First-principles data

wurtzite gallium mononitride, Rh in an interstitial position, charge 0, spin 1/2, about C1 symmetry, nucleus: Ga with 4 N at 1.91 to 1.95 Å, 4.16 Å from the atom with the most spin; PBEsol on HSE06 geometries; C_Q(⁶⁹Ga): -4.27 MHz; spin density integrated over the atom's Voronoi cell: 0.010 electrons